First-principles data

Cs<sub>2</sub>Ge<sub>2</sub>Cl<sub>3</sub>Br<sub>3</sub> in P-4m2, in the Cs<sub>2</sub>Sn<sub>2</sub>Cl<sub>3</sub>Br<sub>3</sub> lattice | PBE | calculated min. direct gap 1.442 eV
zinc lead sulfide (ZnPbS<sub>2</sub>) in R-3m | PET-OMat-S (machine-learned potential) | mean atomic volume 21.4 Å³ per atom